RbSr2NF2 in P-3m1 was studied in r2SCAN+rVV10, where its magnetization M equals 0.0 Bohr magnetons per atom.

Within r2SCAN, ZnO in Cmcm is found to have a magnetization M of 0.0 Bohr magnetons per atom. When ZnO (P63mc) is measured, the saturation moment per atom is 0.0045 μB (298 K, defect-induced, 480 nm sputtered oxygen-tuned film; thicker films diamagnetic, SQUID magnetometry).

CoGeO4 in P-421m was studied in r2SCAN (remark: the magnetic order is undecided), where its magnetization M equals 0.2 Bohr magnetons per atom.

NaCu3S2 in I-42d was studied in r2SCAN+rVV10, where its magnetization M equals 0.0 Bohr magnetons per atom.